Simulation summary

Crystal & Symmetry & System & Method & Work function [eV] & measured \\
\hline
ordered Zr0.25Ti0.75N(210) slab & Pm-3m & outermost layer Ti2N2, subsurface ZrTiN2 & r2SCAN & 2.79 & - \\
Al3Ga2Ba3(10-10) slab & P63/mmc & outermost layer 2 Al, subsurface Ba2Ga2Al & r2SCAN & 3.09 & - \\
Al4CuPd3(10-11) slab & R3 & outermost layer PdAl, subsurface PdAl and PdAl & r2SCAN & 4.34 & - \\
Ga4CuNiSc2(001) slab & Amm2 & outermost layer Sc, subsurface 2 Ga and Ni & r2SCAN & 3.43 & - \\
Ti5C4N(001) slab & Immm & outermost layer a half layer of TiN, subsurface TiC & r2SCAN & 3.12 & - \\
CuHfGe2(001) slab & P4/nmm & outermost layer 2 Ge, subsurface Hf & r2SCAN & 5.10 & - \\
Co3TmB2(10-10) slab & P6/mmm & outermost layer TmCo, subsurface B & r2SCAN & 4.13 & - \\
RhMgCa4(001) slab & C2/c & outermost layer Mg (out of MgRh), subsurface Ca & r2SCAN & 2.91 & - \\
DyCr4Al8 & I4/mmm & (101) surface, ending in Al over Al and Cr2Al2 & r2SCAN & 4.38 & - \\
Ca6Al7O16 (C12A7 electride) & I-43d & (110) surface, outermost layer O, subsurface Ca2Al & r2SCAN & 3.21 & Ca6Al7O16 (C12A7 electride, I-43d): work function = 2.4 eV \\
ordered InTe0.75Se0.25(010) slab & P2/c & outermost layer In2TeSe, subsurface In2Te2 & r2SCAN+rVV10 & 4.47 & - \\
MnCuSb (copper manganese antimonide) & F-43m & (311) surface, outermost layer Mn, subsurface Sb & r2SCAN & 4.16 & - \\
Ni2CsF6(110) slab & Fd-3m & outermost layer CsNiF2, subsurface 2 F & r2SCAN & 4.95 & - \\
GaPd2Ca2(001) slab & C2/c & outermost layer a half layer of Ga, subsurface Ca & r2SCAN & 3.09 & - \\
ordered Hf0.25Zr0.75C(100) slab & Pm-3m & outermost layer HfZrC2, subsurface Zr2C2 & r2SCAN & 4.10 & - \\
CrMo4Si3(110) slab & I4/mcm & outermost layer 2 Si, subsurface 2 Mo & r2SCAN & 4.82 & - \\
GaNi2Ba(0001) slab & R-3m & outermost layer a half layer of Ba, subsurface Ni & r2SCAN & 1.75 & - \\
Zr2VFe3 & R-3m & (0001) surface, ending in Zr over V & r2SCAN & 3.54 & - \\
In3Eu8(001) slab & P-1 & outermost layer a half layer of Eu, subsurface Eu & r2SCAN & 2.30 & - \\
InAu2Sc(111) slab & Fm-3m & outermost layer Au, subsurface Sc & r2SCAN & 4.76 & - \\
Ni5AsTe2(001) slab & I4/mmm & outermost layer Te, subsurface 2 Ni & r2SCAN+rVV10 & 4.31 & - \\
hexagonal Sb2Te(01-11) slab & - & outermost layer Te, subsurface Sb & r2SCAN+rVV10 & 4.28 & - \\
η-Nb3Fe3N & Fd-3m & (110) surface, ending in half a plane of Fe over 2 Nb & r2SCAN & 3.83 & - \\
Sc3AsP2(10-12) slab & P-3m1 & outermost layer Sc3AsP2, subsurface Sc3AsP2 & r2SCAN & 4.36 & - \\
Au2NdGe2(001) slab & I4/mmm & outermost layer a half layer of Au, subsurface Ge & r2SCAN & 4.51 & - \\
Y8C3O(10-17) slab & R-3m & outermost layer 2 Y, subsurface CO and 2 Y & r2SCAN+rVV10 & 3.58 & - \\
L12 InMg3(110) slab & Pm-3m & outermost layer 2 Mg, subsurface MgIn & r2SCAN & 3.66 & - \\
GaCo5(110) slab & C2/m & outermost layer Co, subsurface Co, Co, Co and Co & r2SCAN & 4.47 & - \\
Nb5Sb4 & I4/m & (310) surface, ending in Sb (out of NbSb) over Nb, Sb, Nb (out of NbSb) and Nb & r2SCAN & 4.73 & - \\
Sn3Se4(001) slab & C2/m & outermost layer a half layer of Sn, subsurface Se & r2SCAN+rVV10 & 4.96 & - \\
Y4Ni3Pt & Pm & (100) surface, ending in half a plane of YNi over YNi and Ni & r2SCAN & 3.10 & - \\
PdBa2O2F2(101) slab & I4/mmm & outermost layer PdO, subsurface F & r2SCAN & 4.98 & - \\